Calculated properties

r2SCAN+rVV10 gives monoclinic S$_6$SeSn$_4$Te (space group No. 8) a density of states within about 0.4 eV of the Fermi energy of 0.077 states/eV per atom.